Computed values

DFT (PBEsol) run on Pt4Ni5 (C2/m, #12) finished: magnetic moment per atom = 0.52 μB/atom